Simulation summary

Compound & Case & Functional & Remark & Energy relative to AbBcA BaAcB stacking [meV per unit cell] & d_int (distance between the layers' facing atomic planes) [Å] & ΔV (top vacuum − bottom vacuum) [mV] \\
\hline
bilayer of α-In2Se3-type Ga2S3 (fourfold side down) in AbBcA AcCbA stacking & atomic planes listed from the bottom, A/B/C for anions and a/b/c for cations & r²SCAN+rVV10 & not checked against measurements & 70.34 & 3.809 & -3166.8 \\